Calculated properties

compound, symmetry, functional, energy of formation [eV/atom]
cubic perovskite potassium tin iodide, "Pm3̄m, cubic", PBE, -0.96